First-principles data

We ran r2SCAN+rVV10 on the etch step (*Si)GeCl3 → *SiCl + GeCl2(g) (GeCl2 leaving; once the site has reacted with 2 Cl2) on Si0.5Ge0.5(100)(2×1) with one Cl per dimer atom (at a site where one Ge atom starts bonded to Cl at 2.17, Cl at 2.17, Cl at 2.17, Si at 2.52 Å, 1.22 nm² cell) (remark: this method missed its lab check on barriers; includes the strain of a crowded layer; one random arrangement of the alloy) and found that its activation energy barrier, intermediate as reference is 0.24 eV, its barrier for the reverse step, starting from the adsorbed products is 0.73 eV and its overall activation barrier including product desorption (maximum energy increase from any state to a subsequent one) is 0.38 eV. When CoSi2(223) surface (fluorite structure, unreconstructed, terrace ending in a whole Si-Co-Si layer, vicinal to (111), third lowest-energy edge termination in PBEsol at midway chemical potentials, whose least coordinated atom is Co with 4 neighbours, with 1 fewer Si atom per period than the crystal and its terraces would have) is calculated with r2SCAN+rVV10 on rescaled PBEsol geometries (remark: not checked against measurements), the work function φ is 4.83 eV. We ran scalar-relativistic r2SCAN on a pair of neutral Ge and Rh atoms in vacuum (lowest electronic state found, spin-unrestricted) and found that its twice the total spin projection (2S_z) at 0.3 Å is 1, its twice the total spin projection (2S_z) at 0.35 Å is 1, its twice the total spin projection (2S_z) at 0.4 Å is 1, its twice the total spin projection (2S_z) at 0.45 Å is 1, its twice the total spin projection (2S_z) at 0.5 Å is 3 and its twice the total spin projection (2S_z) at 0.6 Å is 1. We ran r2SCAN+rVV10 on the reaction As-As + H2O → As-OH + H-As of one molecule with one As-As bond in amorphous As2Se3 (at one 2.48 Å bond picked as typical, with the attacked As bonded to 2 Se and 1 As, and the leaving As to 2 Se and 1 As at angles of 87° and 88° to the bond) (remark: a learned potential made the glass; other bonds change too) and found that its zero-point correction to E_TS, with the free gas and the empty glass as reference is -0.05 eV. When an O atom (bonded to 3 In at 2.04 to 2.12 Å) in a-In–Ga–Zn–O with cation ratio In:Ga:Zn = 4:2:3 (defect-free, quenched sample 2) is calculated with LAK on r2SCAN geometries (remark: such values missed their lab check; a learned potential made the glass), the ¹⁷O quadrupole coupling C_Q (eQV_zz/h) is 5.75 MHz. We ran PBEsol on r2SCAN geometries on vacancy-assisted aluminum migration in Ta2C (P-3m1) (on Ta's site, paired with a vacancy of Ta) (remark: the same calculation in r2SCAN missed its lab check) and found that its activation energy of diffusion at a fixed vacancy concentration is 2.84 eV. When gaseous PhCN (name: benzonitrile) is calculated with binary-encounter-Bethe (BEB) theory on Hartree-Fock orbitals with an ωB97M-V threshold, the peak electron-impact total ionization cross section (TICS) is 14.4 Å². We ran r2SCAN+rVV10 on Al(OMe)3 adsorbed on hydroxylated α-Al2O3(0001), with 15.3 bridging OH per nm² (coverage 0.73 per nm², intact) (remark: not checked against measurements; counts from the monomer, though the vapour can be largely dimers) and found that its E_ad (negative values indicate attraction to the surface) is -2.70 eV. When intact adsorbed pyrrole on adsorbate-free Mo(110) (coverage 0.89 per nm²) is calculated with r2SCAN on r2SCAN+rVV10 geometries, the work function after adsorption is 3.70 eV. We ran RPBE + transition-state theory with r2SCAN vibrations on Ta2Si (I4/mcm) (stoichiometric crystal) (remark: the same calculation in r2SCAN missed its lab check on diffusion in compounds; a lower path may exist) and found that its activation energy for net-transport (non-tracer) diffusion of Ta in the basal plane at 300 °C is 5.31 eV, its base-10 logarithm of the in-plane (basal) diffusion coefficient of Ta for net transport rather than tracer motion, in cm²/s, at 100 °C is -72.9, its base-10 logarithm of the in-plane (basal) diffusion coefficient of Ta for net transport rather than tracer motion, in cm²/s, at 300 °C is -47.9 and its base-10 logarithm of the in-plane (basal) diffusion coefficient of Ta for net transport rather than tracer motion, in cm²/s, at 400 °C is -40.9. We ran DFT (r2SCAN) on a Ga atom (bonded to 4 O; 2.99 Å from the defect) at interstitial H (charge -1; as H on metal; nearest metals Zn at 1.6 Å, Zn at 1.7 Å, Ga at 3.0 Å, In at 3.1 Å and Zn at 3.1 Å) in InGaZnO4 in a low-density amorphous state at 5.24 g/cm³ (remark: such values missed their lab check; a learned potential made the glass; usually not the lowest form at this charge; includes a lasting rearrangement of the glass) and found that its ⁷¹Ga quadrupolar coupling constant C_Q is 19.3 MHz and its electric field gradient asymmetry parameter is 0.45. We ran harmonic transition-state theory on rev-vdW-DF2 on the reaction CH2* + O* → CH* + OH* on Ru(0001) (remark: this method missed its lab check on barriers) and found that its log10 of the forward rate constant in site⁻¹ s⁻¹ at 200 °C and unit coverages is 0.4, its log10 of the forward rate constant in site⁻¹ s⁻¹ at 300 °C and unit coverages is 2.7, its log10 of the forward rate constant in site⁻¹ s⁻¹ at 400 °C and unit coverages is 4.3 and its log10 of the reverse rate coefficient in s⁻¹ per surface site at 300 °C, for unit coverages of the reacting species is 3.8. When an inhibitor layer of butanoic acid (bound by nPrCOOH + OH* → C4H7O2* + H2O) on amorphous SiO2 with 4.1 OH/nm² (1.45 nm² cell, 0.7 molecules per nm²) is calculated with r2SCAN+rVV10 (remark: one patch of a glass that a learned potential made; the slab has a lower form), the fractional surface coverage by the molecules' van der Waals spheres is 0.21, the largest opening diameter is 9.4 Å and the average elevation of the molecules' outermost atoms above the surface is 2.0 Å. We ran r2SCAN+rVV10 on the reaction C3H9OSi* + H2 → C3H10OSi + H* at a full inhibitor layer of (dimethylamino)trimethylsilane (bound by SiMe3(NMe2) + H* → SiC3H9* + C2H7N; 3.9 per nm²) on amorphous Ta2O5 with 4.7 OH/nm² (1.27 nm² cell) (remark: one patch of a glass that a learned potential made; the slab has a lower form) and found that its Bader charge on the reacting O atom in the transition state is -1.45 e. When a substrate-free HfO2 film 6 cation layers thick, cut parallel to the (110) plane of the tetragonal P42/nmc crystal (indexed on a 3.6 × 3.6 × 5.2 Å cell, with 1 H2O taken up on each face per 26 Å² cell) is calculated with HSE06 on r2SCAN+rVV10 geometries (remark: the same calculation in r2SCAN+rVV10 missed its lab check; it may have no barrier to the lower form; the bare film was held to its symmetry; only metastable), the E_ads per H2O on the clean slab (negative if exothermic) is -1.784 eV. When the (012) twin boundary in C54 TiSi2 (with a the shortest axis and c the longest) is calculated with r2SCAN + Landauer transport (remark: this method missed its lab check on pure metals' clean boundaries), the AR is 2.50 fΩ m², the average electron reflection coefficient is 59.3 % and the Landauer conductance per unit cross-sectional area is 0.2376 ×10¹⁵ S/m². We ran r2SCAN with half a core hole on an O atom (neighbours Ga at 1.81 Å (which has 4 O), Zn at 1.88 Å (4 O), Zn at 1.91 Å (4 O); 2.96 Å from the defect) at an O vacancy (charge +2; the missing O was bonded to 1 Ga and 3 Zn; nearest metals Zn at 2.0 Å, Zn at 2.5 Å, Zn at 2.7 Å, Ga at 2.8 Å and Ga at 3.1 Å) in a-In–Ga–Zn–O with cation ratio In:Ga:Zn = 1:3:6 (1 eV broadening, energy scale calibrated to ZnO's measured peak) (remark: not checked against measurements; a learned potential made the glass; includes a lasting rearrangement of the glass) and found that its O K-edge XAS peak cross-section (1st of 4 peaks) is 1.01 Mb, its absolute height of the 2nd of 4 peaks in the oxygen K-edge absorption spectrum is 0.95 Mb, its maximum cross-section of the 3rd of 4 peaks in the O K-edge absorption spectrum is 0.74 Mb and its oxygen K-edge X-ray absorption cross section at peak 4 of 4 is 0.60 Mb. When a chlorine interstitial defect in cubic Y2O3 is calculated with DD-RSH-CAM (remark: a lower state may be missing; the guest may have taken a host atom's site; a further charge may be stable; this method missed its lab check), the highest stable defect charge state is 1 e and the lowest stable charge state q is -1 e. We ran r2SCAN+rVV10 on the etch step *TiCl + HCl(g) → *TiCl-Cl + H (on 1 O) (HCl splitting its H-Cl bond; once the site has reacted with 1 HCl) on bare anatase TiO2(101) (1.16 nm² cell) (remark: not checked against measurements; a higher saddle may lie on the way; the saddle covers only a later part of the step) and found that its activation barrier relative to the adsorbed state is 0.14 eV and its energy of the TS referenced to the separated reactants is -0.61 eV. We ran rev-vdW-DF2 on the reaction HCl* → Cl* + H* on Ni/Si-terminated NiSi(111) precovered with 3.5 Cl per nm² (1.16 nm² cell) and found that its d_TS(Cl-H), breaking bond is 1.52 Å, its magnitude of the TS imaginary frequency with the slab atoms held fixed is 681 1/cm, its q_ads(TS), net Bader charge is -0.28 e and its ΔZPE‡ (forward) is -0.10 eV. When V_S near the interface of amorphous HfO2 deposited on monolayer MoS2 (1.5 Å into the monolayer MoS2 from interface 1, total charge 0, reaction: the S vacancy + H2 → 2 H on its cations) is calculated with HSE06+D3(BJ) (remark: one path at one site in one model; not checked against measurements), the energy difference between final and initial states, E_f − E_i is -0.68 eV. When perovskite SrTiO3 with 1 Sr vacancy and 1 O vacancy in 8 formula units (lowest arrangement found, stress-free, space group Amm2, pseudocubic axes a ≤ b ≤ c, single domain at 0 K and fixed strain) is calculated with DFT (LDA) (remark: the same calculation in r2SCAN+rVV10 missed its lab check; functionals disagree on whether it's polar; the cell is polar, so this may be a frozen ferroelectric's response; omits the quantum motion that keeps real SrTiO3 non-polar), the lowest principal static k-value is 77.1, the intermediate principal static relative permittivity is 92.6 and the largest principal zero-frequency dielectric constant is 311. We ran ωB97M-V/SMD//B3LYP-D4 on the aqueous cleavage of the V-O bond of VO(OH)2-OVO(OH)2 (a cluster model of V2O5) by H2O2 (keeping its O-O bond) (3 further explicit waters, etchant at 1 mol/L, a path on which the metal first binds the new group) (remark: this method missed its lab check; includes the metal's uptake of water; the metal may hold too few waters; forms with a further bridge, which can be much lower, were left out) and found that its electronic energy ΔE of the prereaction complex referenced to the free reactants is -38.1 kJ mol⁻¹, its ΔE_elec of TS1 (V-O formation) vs. separated reactants is -24.5 kJ mol⁻¹, its electronic energy of the first intermediate (bond intact, new non-water ligand on the metal) relative to the separated reactants is -41.2 kJ mol⁻¹, its electronic energy change from the isolated reactants to transition state 2 (hydrogen transfer) is -30.9 kJ mol⁻¹, its ΔE_elec (separated reactants → Int2, bond intact, new metal-bound group other than H2O) is -47.3 kJ mol⁻¹ and its electronic energy of the third transition state relative to the separated reactants (V-O forms and H transfer) is -27.5 kJ/mol. We ran transition-state theory on optB88-vdW//r2SCAN+rVV10 on the reaction Hf(NMe2)4 → Hf(NMe2)3* + NMe2* (Hf(NMe2)4 = tetrakis(dimethylamido)hafnium) at a full inhibitor layer of hexamethyldisilazane (bound by SiMe3(NHSiMe3) → Si2C6H18N* + ½ H2; 2.0 per nm²) on clean tungsten (110) surface (1.48 nm² cell, gas at 10 Pa) (remark: not checked against measurements; from a constrained structure, not a true saddle; the final products' energy is unknown; the inhibitors move aside, over an unknown barrier; with estimated vibrations) and found that its log10 of net reaction events per site per second at 150 °C, disregarding competing reactions is -38.0, its log10 of net reaction events per site per second at 250 °C, disregarding competing reactions is -32.1 and its log10 of net reaction events per site per second at 350 °C, disregarding competing reactions is -28.0.